We ran r2SCAN on La2Ru (space group #62) and found that its average interband ε₂ between 800 and 2500 nm is 30.

When Ca4Cu3Au (space group #25) is calculated with r2SCAN, the cell volume per atom is 24.1 Å^3/atom.

When C10H14MnN8O2 (space group #2) is calculated with r²SCAN+rVV10, the average Mn Bader charge is 1.61 e, the average C Bader charge is 1.14 e, the average O Bader charge is -1.27 e, the average N Bader charge is -1.43 e and the average H Bader charge is 0.07 e.

When Mn3Au5 (space group #123) is calculated with r2SCAN, the DOS(EF) is 0.33 per eV per atom.

When La7Co2Ag2 (space group #44) is calculated with r2SCAN, the DOS(EF) is 0.99 per eV per atom.

We ran r²SCAN+U+rVV10 on CsCuCl3 (space group #15) and found that its heat of formation is -1.43 eV per atom.

When La6CoRhIr2 (space group #146) is calculated with r2SCAN, the stiffness matrix element C11 is 74.5 GPa, the stiffness matrix element C12 is 42.8 GPa, the stiffness matrix element C13 is 41.5 GPa, the stiffness matrix element C33 is 75.1 GPa, the stiffness matrix element C44 is 19.9 GPa and the stiffness matrix element C14 is -0.9 GPa.

When Ti2MoGa (space group #123) is calculated with r2SCAN, the bulk modulus B0 is 151 GPa.

When CeAuSn (space group P63mc) is calculated with HSE06, the calculated Eg is 0.00 eV.

We ran r2SCAN on ZrTi2Pd3 (space group P4/mmm) and found that its L* value is 78, its redness (a*) is 3, its b* is 11 and its CIELAB chroma C* is 12.

We ran r²SCAN+rVV10 on Na2Cr2TiTe6 (space group #12) and found that its transport spin polarization Pt is 93 %.

We ran r2SCAN on Sc3Rh2Ag (space group #123) and found that its bulk modulus B0 is 119 GPa.

When C2H12O4S (space group P21/c) is calculated with r²SCAN+rVV10 shifted to the HSE06 gap, the n(0) is 1.55, the electronic part of the relative permittivity (εel) is 2.40, the real part of the complex refractive index at 589 nm is 1.56, the zero-frequency electronic birefringence Δn(0) is 0.067, the birefringence value (Δn) at λ = 589 nm is 0.070 and the Abbe number Vd is 59.

We ran HSE06 on CsLaCdSe3 (space group #63) and found that its calculated Eg is 3.04 eV.

When Ce2Th3PaP6 (space group #12) is calculated with r2SCAN, the electronic density of states N(EF) with SO coupling is 0.78 per eV per atom.

When AlTe (space group #194) is calculated with r²SCAN+rVV10, the ∂Eg/∂p is -266 meV/GPa, the calculated volumetric deformation potential of the energy gap is 5.92 eV, the calculated dE_g^dir/d ln V is -0.67 eV and the bulk modulus under hydrostatic loading is 22.2 GPa.